Calculated properties

1. Ta2Ga5 [P4/mbm]: the Boltzmann equation for a metal (r2SCAN, scaled by Ziman's formula, with PBEsol's spin-orbit correction) phonon contribution to the resistivity at 77 K from Ziman's formula with the r2SCAN functional and any spin-orbit coupling (SOC) correction 15.08 μΩ·cm
2. Hf3O [R-3c]: the Boltzmann equation for a metal (r2SCAN, scaled by Ziman's formula, with PBEsol's spin-orbit correction) phonon contribution to the resistivity at 77 K from Ziman's formula with the r2SCAN functional and any spin-orbit coupling (SOC) correction 9.03 μΩ·cm
3. Sc₂Mg₂Hf [I4/mmm]: the Boltzmann equation for a metal (r2SCAN, scaled by Ziman's formula, with PBEsol's spin-orbit correction) phonon contribution to the resistivity at 77 K from Ziman's formula with the r2SCAN functional and any spin-orbit coupling (SOC) correction 6.41 μΩ·cm
4. PtTe [R-3m]: the Boltzmann equation for a metal (r2SCAN, scaled by Ziman's formula, with PBEsol's spin-orbit correction) phonon contribution to the resistivity at 77 K from Ziman's formula with the r2SCAN functional and any spin-orbit coupling (SOC) correction 3.09 μΩ·cm
5. Sr₂IrO₃ [Immm]: the Boltzmann equation for a metal (r2SCAN, scaled by Ziman's formula, with PBEsol's spin-orbit correction) phonon contribution to the resistivity at 77 K from Ziman's formula with the r2SCAN functional and any spin-orbit coupling (SOC) correction 1.49 μΩ·cm
6. kotulskite (PdTe): the Boltzmann equation for a metal (r2SCAN, scaled by Ziman's formula, with PBEsol's spin-orbit correction) phonon contribution to the resistivity at 77 K from Ziman's formula with the r2SCAN functional and any spin-orbit coupling (SOC) correction 7.32 μΩ·cm
7. Hf5CuSb3 [P63/mcm]: the Boltzmann equation for a metal (r2SCAN, scaled by Ziman's formula, with PBEsol's spin-orbit correction) phonon contribution to the resistivity at 77 K from Ziman's formula with the r2SCAN functional and any spin-orbit coupling (SOC) correction 10.25 μΩ·cm
8. TiNbRe₂ [Fm3̄m]: the Boltzmann equation for a metal (r2SCAN, scaled by Ziman's formula, with PBEsol's spin-orbit correction) phonon contribution to the resistivity at 77 K from Ziman's formula with the r2SCAN functional and any spin-orbit coupling (SOC) correction 0.80 μΩ·cm
9. Y₃HgSe₂ [Immm]: the Boltzmann equation for a metal (r2SCAN, scaled by Ziman's formula, with PBEsol's spin-orbit correction) phonon contribution to the resistivity at 77 K from Ziman's formula with the r2SCAN functional and any spin-orbit coupling (SOC) correction 7.94 μΩ·cm
10. Sc₃Hf₂N₄ [C2/m]: the Boltzmann equation for a metal (r2SCAN, scaled by Ziman's formula, with PBEsol's spin-orbit correction) phonon contribution to the resistivity at 77 K from Ziman's formula with the r2SCAN functional and any spin-orbit coupling (SOC) correction 4.80 μΩ·cm
11. rocksalt YSb: the Boltzmann equation for a metal (r2SCAN, scaled by Ziman's formula, with PBEsol's spin-orbit correction) phonon contribution to the resistivity at 77 K from Ziman's formula with the r2SCAN functional and any spin-orbit coupling (SOC) correction 4.19 μΩ·cm
12. testibiopalladite (PdSbTe), spin-orbit: if heavy: the Boltzmann equation for a metal (r2SCAN, scaled by Ziman's formula, with PBEsol's spin-orbit correction) phonon contribution to the resistivity at 77 K from Ziman's formula with the r2SCAN functional and any spin-orbit coupling (SOC) correction 6.29 μΩ·cm
13. Zr₃PbO [Cmcm]: the Boltzmann equation for a metal (r2SCAN, scaled by Ziman's formula, with PBEsol's spin-orbit correction) phonon contribution to the resistivity at 77 K from Ziman's formula with the r2SCAN functional and any spin-orbit coupling (SOC) correction 25.41 μΩ·cm
14. beta-Sn [I4₁/amd]: the Boltzmann equation for a metal (r2SCAN, scaled by Ziman's formula, with PBEsol's spin-orbit correction) phonon contribution to the resistivity at 77 K from Ziman's formula with the r2SCAN functional and any spin-orbit coupling (SOC) correction 2.41 μΩ·cm
15. Ag₂CuAsTe₄ [I4̄2m]: the Boltzmann equation for a metal (r2SCAN, scaled by Ziman's formula, with PBEsol's spin-orbit correction) phonon contribution to the resistivity at 77 K from Ziman's formula with the r2SCAN functional and any spin-orbit coupling (SOC) correction 37.24 μΩ·cm
16. CaAuBi [F-43m]: the Boltzmann equation for a metal (r2SCAN, scaled by Ziman's formula, with PBEsol's spin-orbit correction) phonon contribution to the resistivity at 77 K from Ziman's formula with the r2SCAN functional and any spin-orbit coupling (SOC) correction 8.99 μΩ·cm
17. Y₃HfN₄ [C2/m], spin-orbit: if heavy: the Boltzmann equation for a metal (r2SCAN, scaled by Ziman's formula, with PBEsol's spin-orbit correction) phonon contribution to the resistivity at 77 K from Ziman's formula with the r2SCAN functional and any spin-orbit coupling (SOC) correction 0.97 μΩ·cm
18. Zr5CSb3 [P63/mcm]: the Boltzmann equation for a metal (r2SCAN, scaled by Ziman's formula, with PBEsol's spin-orbit correction) phonon contribution to the resistivity at 77 K from Ziman's formula with the r2SCAN functional and any spin-orbit coupling (SOC) correction 28.11 μΩ·cm
19. NaCl-type PaN: the Boltzmann equation for a metal (r2SCAN, scaled by Ziman's formula, with PBEsol's spin-orbit correction) phonon contribution to the resistivity at 77 K from Ziman's formula with the r2SCAN functional and any spin-orbit coupling (SOC) correction 0.71 μΩ·cm
20. Sr₂IrCu [R3m]: the Boltzmann equation for a metal (r2SCAN, scaled by Ziman's formula, with PBEsol's spin-orbit correction) phonon contribution to the resistivity at 77 K from Ziman's formula with the r2SCAN functional and any spin-orbit coupling (SOC) correction 5.09 μΩ·cm
21. LaTa₂Ir₂ [I4/mmm]: the Boltzmann equation for a metal (r2SCAN, scaled by Ziman's formula, with PBEsol's spin-orbit correction) phonon contribution to the resistivity at 77 K from Ziman's formula with the r2SCAN functional and any spin-orbit coupling (SOC) correction 3.55 μΩ·cm
22. Hf3SiN [Cmcm]: the Boltzmann equation for a metal (r2SCAN, scaled by Ziman's formula, with PBEsol's spin-orbit correction) phonon contribution to the resistivity at 77 K from Ziman's formula with the r2SCAN functional and any spin-orbit coupling (SOC) correction 4.06 μΩ·cm
23. ZrTa₂N [I4/mmm], spin-orbit: if heavy: the Boltzmann equation for a metal (r2SCAN, scaled by Ziman's formula, with PBEsol's spin-orbit correction) phonon contribution to the resistivity at 77 K from Ziman's formula with the r2SCAN functional and any spin-orbit coupling (SOC) correction 3.97 μΩ·cm
24. LuBeGe [P6̄m2]: the Boltzmann equation for a metal (r2SCAN, scaled by Ziman's formula, with PBEsol's spin-orbit correction) phonon contribution to the resistivity at 77 K from Ziman's formula with the r2SCAN functional and any spin-orbit coupling (SOC) correction 1.88 μΩ·cm
25. HfZn [Pm3̄m]: the Boltzmann equation for a metal (r2SCAN, scaled by Ziman's formula, with PBEsol's spin-orbit correction) phonon contribution to the resistivity at 77 K from Ziman's formula with the r2SCAN functional and any spin-orbit coupling (SOC) correction 5.27 μΩ·cm
26. PtAu₃Ga₂ [Cmc2₁]: the Boltzmann equation for a metal (r2SCAN, scaled by Ziman's formula, with PBEsol's spin-orbit correction) phonon contribution to the resistivity at 77 K from Ziman's formula with the r2SCAN functional and any spin-orbit coupling (SOC) correction 8.73 μΩ·cm
27. HfZrC [Imma], spin-orbit: if heavy: the Boltzmann equation for a metal (r2SCAN, scaled by Ziman's formula, with PBEsol's spin-orbit correction) phonon contribution to the resistivity at 77 K from Ziman's formula with the r2SCAN functional and any spin-orbit coupling (SOC) correction 3.49 μΩ·cm
28. In₃SbTe₂ [Immm]: the Boltzmann equation for a metal (r2SCAN, scaled by Ziman's formula, with PBEsol's spin-orbit correction) phonon contribution to the resistivity at 77 K from Ziman's formula with the r2SCAN functional and any spin-orbit coupling (SOC) correction 3.88 μΩ·cm
29. Rh₇Sn [Fm3̄m]: the Boltzmann equation for a metal (r2SCAN, scaled by Ziman's formula, with PBEsol's spin-orbit correction) phonon contribution to the resistivity at 77 K from Ziman's formula with the r2SCAN functional and any spin-orbit coupling (SOC) correction 1.52 μΩ·cm
30. Rh₃Te₂ [Cmcm]: the Boltzmann equation for a metal (r2SCAN, scaled by Ziman's formula, with PBEsol's spin-orbit correction) phonon contribution to the resistivity at 77 K from Ziman's formula with the r2SCAN functional and any spin-orbit coupling (SOC) correction 10.92 μΩ·cm
31. W₂AlB₂ [Cmmm], spin-orbit: if heavy: the Boltzmann equation for a metal (r2SCAN, scaled by Ziman's formula, with PBEsol's spin-orbit correction) phonon contribution to the resistivity at 77 K from Ziman's formula with the r2SCAN functional and any spin-orbit coupling (SOC) correction 1.45 μΩ·cm
32. Hf2Ge3Si [Pmma]: the Boltzmann equation for a metal (r2SCAN, scaled by Ziman's formula, with PBEsol's spin-orbit correction) phonon contribution to the resistivity at 77 K from Ziman's formula with the r2SCAN functional and any spin-orbit coupling (SOC) correction 3.18 μΩ·cm